Crystal; Case; Method; Remark; Result
low-density amorphous InGaZnO4 (5.24 g/cm³); "O atom (neighbours Ga at 1.95 Å (which has 5 O), In at 2.17 Å (6 O), In at 2.19 Å (5 O), In at 2.20 Å (4 O); 3.11 Å from the defect) at an O vacancy holding one H (charge 0; as H on metal; the missing O was bonded to 1 In, 1 Ga and 1 Zn; nearest metals Zn at 2.1 Å, Ga at 2.2 Å, In at 2.3 Å, Zn at 2.8 Å and In at 3.0 Å)"; HSE06 on r2SCAN geometries; "a learned potential made the glass; this form is never the stable one in HSE06"; "N_s↑ − N_s↓ in the atom's PAW sphere 0.009 electrons; on-site p spin magnetisation within the PAW radius 0.051 electrons"
amorphous indium gallium zinc oxide with an atomic ratio of In:Ga:Zn = 1:3:6; "O atom (neighbours Ga at 1.85 Å (which has 4 O), Zn at 2.07 Å (5 O), In at 2.26 Å (5 O), Zn at 2.41 Å (4 O); 2.43 Å from the defect) at an O vacancy (charge +1; the missing O was bonded to 1 Ga and 2 Zn; nearest metals Zn at 1.6 Å, Ga at 1.8 Å, Zn at 2.4 Å, Zn at 2.6 Å and Ga at 2.8 Å)"; LAK on r2SCAN geometries; "a learned potential made the glass; this form is never the stable one in HSE06"; "N_s↑ − N_s↓ in the atom's PAW sphere 0.006 electrons; on-site p spin magnetisation within the PAW radius 0.080 electrons"
amorphous In-Ga oxide (In:Ga = 2:1); "In atom (neighbours O at 2.02, 2.03, 2.11, 2.36 and 2.51 Å; nearest metal Ga at 3.18 Å; 2.6 Å from the defect) at an O vacancy (charge +1; the missing O was bonded to 1 In and 2 Ga; nearest metals Ga at 2.1 Å, Ga at 2.5 Å, In at 2.6 Å, In at 3.3 Å and Ga at 3.3 Å)"; HSE06 on r2SCAN geometries; "a learned potential made the glass; it may ionize in a larger cell; this form is never the stable one in HSE06"; "N_s↑ − N_s↓ in the atom's PAW sphere 0.007 electrons; on-site p spin magnetisation within the PAW radius 0.002 electrons; d-projected spin population within the atomic PAW sphere 0.001 electrons"
amorphous In-Ga oxide (In:Ga = 1:1); "Ga atom (neighbours O at 1.82, 1.85, 1.88 and 1.94 Å; nearest metal Ga at 2.94 Å; 4.19 Å from the defect) at interstitial H (charge 0; as H on metal; nearest metals Ga at 1.9 Å, Ga at 2.5 Å, In at 2.7 Å, Ga at 2.7 Å and In at 2.7 Å)"; HSE06 on r2SCAN geometries; "a learned potential made the glass; this form is never the stable one in HSE06"; "N_s↑ − N_s↓ in the atom's PAW sphere 0.002 electrons; on-site p spin magnetisation within the PAW radius 0.004 electrons; d-projected spin population within the atomic PAW sphere 0.001 electrons"